Simulation summary

We ran r2SCAN on He migration by the interstitial mechanism in Pd2Si in P-62m (at the highest saddle for diffusion in three dimensions, He next to 4 Pd and 1 Si) and found that its energy ħω of the lower of the two He modes transverse to the diffusion path (frozen lattice) is 67 meV and its higher He vibrational frequency ħω normal to the jump path in a rigid host lattice is 81 meV.